Computed values

AlGa3O6 (R3)
functional: a photodiode's simulation (drift-diffusion, with HSE06's gap and AMSET on r2SCAN's bands)
photodiode saturation current density: 4001.2 A/cm²
QE at 193 nm: 100 %

IrP2 (P21/c), wavelength: 630, thickness: 600, diameter: 10, bias: 0.5, gap: HSE06, bands: semilocal
functional: a photodiode's simulation (drift-diffusion, with HSE06's gap and AMSET on r2SCAN's bands)
remark: for evenly absorbed light, since the calculation absorbs none
photodiode saturation current density: 3593.3 A/cm²